Calculated properties

HSE run on Hf₂CBi in P6₃/mmc, No. 194 finished: V/N = 18 Å³ per atom
r²SCAN run on V4ZnAlC2 in P-6m2, +3% uniaxial strain along [1-100] finished: a-axis length = 2.960 Å, length of lattice vector c = 12.92 Å, density ρ = 5.515 g/cm³, mean nearest-neighbor separation = 2.183 Å, minimum first-shell distance around Al = 2.738 Å, longest center-to-vertex distance in the Al coordination polyhedron = 2.960 Å
GGA-PBEsol run on C₁₂H₃₀I₄N₂ in C2/m, No. 12, at p = 1.5 GPa finished: frequency of the lowest Γ-point optical mode (negative values denote imaginary frequencies) = 33.03 1/cm, average electronic part of the relative permittivity = 3.859, direction-averaged n(0) = 1.964
r2SCAN+SOC run on TaSiGe in P3₁12, No. 151, uniaxial strain ε = -1.6% along [0001] finished: mean density of states in a window of roughly ±0.2 eV centred on EF = 0.312 states/eV per atom, strain energy = 5.377 meV/atom, uniaxial tensile stress (negative in compression) = -7.394 GPa
r2SCAN+D3(BJ) run on TiPt2Se6 in C2/m finished: density ρ = 7.497 g/cm³, mean nearest-neighbor separation = 2.517 Å, a-axis length = 12.11 Å, b lattice parameter = 3.651 Å, length of lattice vector c = 10.22 Å, angle between the a and c axes of the conventional cell = 116.6 deg
r²SCAN run on Hf₃GeO in Cmcm, No. 63 finished: a-axis length = 3.467 Å, b lattice parameter = 10.97 Å, length of lattice vector c = 8.412 Å, density ρ = 12.96 g/cm³, mean nearest-neighbor separation = 2.356 Å, minimum first-shell distance around Ge = 2.693 Å
B1WC run on BaSrLaBiO6 in Cm finished: calculated minimum direct band gap = 3.703 eV, median optical excitation energy = 9.156 eV
GGA-PBEsol run on Bi12HfO20 in I23, +2.4% biaxial strain in the (001) plane finished: V/N = 17 Å³ per atom